Computed values

r²SCAN-D4//ωB97X-D3(BJ) gives the gas-phase ion-pair formation e⁻ + AlMe(OEt) → AlMe⁺ + OEt⁻ + e⁻ (remark: not checked against measurements) a reaction threshold energy from thermochemistry at 0 K of 9.51 eV. CCSD(T)//ωB97X-D3(BJ) gives the gas-phase dissociative ionization e⁻ + SiH3I → SiH2I⁺ + H + 2 e⁻ (remark: not checked against measurements) a reaction threshold energy from thermochemistry at 0 K of 11.42 eV. PBE0-D3(BJ)//ωB97X-D3(BJ) gives the gas-phase dissociative ionization e⁻ + La(tBu)Cl2 → La(tBu)Cl⁺ (rearranged) + Cl + 2 e⁻ (remark: not checked against measurements) a reaction threshold energy from thermochemistry at 0 K of 10.37 eV. PBE0-D3(BJ)//ωB97X-D3(BJ) predicts that the gas-phase ion-pair formation e⁻ + B(SiH3)Cl2 → B(SiH3)Cl⁺ + Cl⁻ + e⁻ (remark: not checked against measurements) has a reaction threshold energy from thermochemistry at 0 K of 8.48 eV. CCSD(T)//ωB97X-D3(BJ) predicts that Br⁺ fragment ion production via e⁻ + CClBr₂ → CClBr + Br⁺ + 2e⁻ in the gas phase (remark: not checked against measurements) has a reaction threshold energy from thermochemistry at 0 K of 13.84 eV. r²SCAN-D4//ωB97X-D3(BJ) gives H⁺ fragment ion production via e⁻ + CHF₂O → COF₂ + H⁺ + 2e⁻ in the gas phase (parent molecule: difluoromethoxy radical) (remark: not checked against measurements) a reaction threshold energy from thermochemistry at 0 K of 13.90 eV. B2GP-PLYP-D3(BJ)//ωB97X-D3(BJ) gives dissociative electron attachment to gas-phase SiCl₂Br₂ yielding SiClBr₂⁻ + Cl (remark: not checked against measurements) a reaction threshold energy from thermochemistry at 0 K of 1.49 eV. CCSD(T)//ωB97X-D3(BJ) gives the gas-phase dissociative ionization e⁻ + ZnCl(OiPr) → Zn(OiPr)⁺ + Cl + 2 e⁻ (remark: not checked against measurements) a reaction threshold energy from thermochemistry at 0 K of 12.55 eV. ωB97M-V//ωB97X-D3(BJ) gives the gas-phase dissociative ionization e⁻ + GaH2Et → GaHEt⁺ + H + 2 e⁻ (remark: not checked against measurements) a reaction threshold energy from thermochemistry at 0 K of 9.69 eV. r²SCAN-D4//ωB97X-D3(BJ) predicts that F⁺ fragment ion production via e⁻ + NbF₅(C₂H₄) → NbF₄(C₂H₄) + F⁺ + 2e⁻ in the gas phase (remark: not checked against measurements) has a reaction threshold energy from thermochemistry at 0 K of 22.72 eV. B2GP-PLYP-D3(BJ)//ωB97X-D3(BJ) gives the process LuO(g) + e⁻ → Lu⁺(g) + O(g) + 2e⁻ (remark: not checked against measurements) a reaction threshold energy from thermochemistry at 0 K of 12.01 eV. PBE0-D3(BJ)//ωB97X-D3(BJ) gives dissociative electron attachment to gas-phase Ta(CF₃)F₄ forming CF₃⁻ and TaF₄ (remark: not checked against measurements) a reaction threshold energy from thermochemistry at 0 K of 1.05 eV. PBE0-D3(BJ)//ωB97X-D3(BJ) gives the gas-phase dissociative ionization e⁻ + GeBr2I2 → GeBr2I⁺ + I + 2 e⁻ (remark: not checked against measurements) a reaction threshold energy from thermochemistry at 0 K of 10.31 eV. B2GP-PLYP-D3(BJ)//ωB97X-D3(BJ) predicts that the gas-phase dissociative electron attachment e⁻ + Sn(NEtMe) → Sn + NEtMe⁻ (remark: not checked against measurements; an atom's spin-orbit lowering may be too small) has a reaction threshold energy from thermochemistry at 0 K of 2.01 eV. PBE0-D3(BJ)//ωB97X-D3(BJ) predicts that Cl⁻ formation from gaseous IrHCl by electron-induced ion-pair dissociation, leaving IrH⁺ (remark: not checked against measurements) has a reaction threshold energy from thermochemistry at 0 K of 8.67 eV. ωB97M-V//ωB97X-D3(BJ) predicts that Br⁺ fragment ion production via e⁻ + RuBr(CO)₃ → Ru(CO)₃ + Br⁺ + 2e⁻ in the gas phase (remark: not checked against measurements) has a reaction threshold energy from thermochemistry at 0 K of 14.82 eV.